Simulation summary

Calculations on a w-Al$_{0.67}$Sc$_{0.33}$N(0001) capacitor (Mo(110) electrodes, shorted, V = 0) (8 cation planes thick, ordered alloy with zigzag chains of the rarer cation, bcc Mo strained to fit the film, single domain, with Ga in place of all the outermost cations at its top interface, polarized away from the top interface) with r2SCAN+rVV10 (remark: not checked against measurements) yield a mean cation–anion relative polar displacement along the plane normal in the bulk of 0.50 angstrom.
Calculations on a shorted capacitor of polar (Pca21) HfO2 (001) between N-ended TiN(111) electrodes (8 cation planes thick, rock-salt TiN strained to fit the film, abrupt single-domain model, polarization counted from cubic fluorite) with r2SCAN+rVV10 (remark: not checked against measurements) yield a mean cation–anion relative polar displacement along the plane normal in the bulk of 0.29 angstrom.
With r2SCAN+rVV10, we obtain for a shorted capacitor of polar (Pca21) Hf0.5Zr0.5O2 (001) between O-ended RuO2(100) electrodes (8 cation planes thick, ordered alloy, rutile RuO2 strained to fit the film, abrupt single-domain model, polarization counted from cubic fluorite, with 1/2 O removed and 1/2 N added for each outermost cation at its top interface, polarized toward the top interface) (remark: not checked against measurements; the film became distorted at an interface) a mean cation–anion relative polar displacement along the plane normal in the bulk of 0.29 angstrom.
Calculations on a short-circuited Hf(0001)/wurtzite Al$_{0.75}$Y$_{0.25}$N(0001)/Hf(0001) capacitor (8-cation-layer film, minority cations ordered in zigzag chains, hcp-Hf electrodes strained to the film lattice, monodomain) with r2SCAN+rVV10 (remark: not checked against measurements) yield a mean cation–anion relative polar displacement along the plane normal in the bulk of 0.57 angstrom.